{"formula": "Zr2CuSi4", "sg": "Cmcm", "xc": "r²SCAN", "rigidity modulus [GPa]": 98, "Young modulus [GPa]": 238}
{"formula": "potassium sodium sulfide KNaS", "sg": "Pnma, #62", "xc": "r²SCAN+rVV10", "rigidity modulus [GPa]": 18, "Young modulus [GPa]": 44}
{"formula": "iron boride Fe5B2", "sg": "Cmmm, #65", "xc": "r²SCAN+rVV10", "rigidity modulus [GPa]": 127, "Young modulus [GPa]": 318}
{"formula": "ZrSb", "sg": "P213", "xc": "r²SCAN", "rigidity modulus [GPa]": 61, "Young modulus [GPa]": 155}
{"formula": "chalcopyrite ZnSnP2", "sg": "I-42d", "xc": "r²SCAN", "rigidity modulus [GPa]": 44, "Young modulus [GPa]": 109}
{"formula": "KSbO3", "sg": "R-3, #148", "xc": "r²SCAN", "rigidity modulus [GPa]": 37, "Young modulus [GPa]": 95}
{"formula": "YPS", "sg": "Pnma, #62", "xc": "r²SCAN+rVV10", "rigidity modulus [GPa]": 58, "Young modulus [GPa]": 144}
{"formula": "palladium germanide Pd13Ge2", "sg": "P-1, #2", "xc": "r²SCAN+rVV10", "rigidity modulus [GPa]": 36, "Young modulus [GPa]": 101}
{"formula": "MgHg12 intermetallic", "sg": "Im-3, #204", "xc": "GGA-PBEsol", "rigidity modulus [GPa]": 5, "Young modulus [GPa]": 14}
{"formula": "Nb3Al2 intermetallic", "sg": "P4/mbm, #127", "xc": "r²SCAN+rVV10", "rigidity modulus [GPa]": 106, "Young modulus [GPa]": 263}
{"formula": "zirconium cobalt nitride Zr4Co2N", "sg": "Fd-3m, #227", "xc": "r²SCAN", "rigidity modulus [GPa]": 80, "Young modulus [GPa]": 205}
{"formula": "scandium carbide ScC", "sg": "Pnma, #62", "xc": "r²SCAN", "rigidity modulus [GPa]": 103, "Young modulus [GPa]": 254}
{"formula": "TiTaCu intermetallic", "sg": "P4/nmm, #129", "xc": "r²SCAN", "rigidity modulus [GPa]": 60, "Young modulus [GPa]": 161}
{"formula": "Zn2SiO4-III", "xc": "r²SCAN", "rigidity modulus [GPa]": 38, "Young modulus [GPa]": 99}
{"formula": "Zn4O3S", "sg": "I-42m, #121", "xc": "r²SCAN", "rigidity modulus [GPa]": 40, "Young modulus [GPa]": 108}
{"formula": "Sc4Pt2In5 intermetallic", "sg": "P2/m, #10", "xc": "r²SCAN", "rigidity modulus [GPa]": 42, "Young modulus [GPa]": 108}
{"formula": "ordered Mg0.2Hg0.8Te", "sg": "I-4, #82", "xc": "r²SCAN", "rigidity modulus [GPa]": 14, "Young modulus [GPa]": 37}
{"formula": "LaHg2", "sg": "P6/mmm", "xc": "r²SCAN", "rigidity modulus [GPa]": 25, "Young modulus [GPa]": 66}
{"formula": "CuIn3P2Te2", "sg": "P-4m2", "xc": "r²SCAN+rVV10", "rigidity modulus [GPa]": 27, "Young modulus [GPa]": 70}
{"formula": "AgCu3V4O12", "sg": "Im-3", "xc": "r²SCAN+U", "rigidity modulus [GPa]": 106, "Young modulus [GPa]": 276}
{"formula": "CaSc2Au3", "sg": "P4/mmm", "xc": "r²SCAN", "rigidity modulus [GPa]": 33, "Young modulus [GPa]": 87}
{"formula": "calcium vanadium oxide Ca2VO3", "sg": "P-3m1, #164", "xc": "r²SCAN+U", "rigidity modulus [GPa]": 93, "Young modulus [GPa]": 227}
{"formula": "CaPb3Te4", "sg": "Cmmm", "xc": "r²SCAN+rVV10", "rigidity modulus [GPa]": 26, "Young modulus [GPa]": 65}
{"formula": "titanium copper germanide Ti2CuGe4", "sg": "Cmcm, #63", "xc": "r²SCAN", "rigidity modulus [GPa]": 81, "Young modulus [GPa]": 198}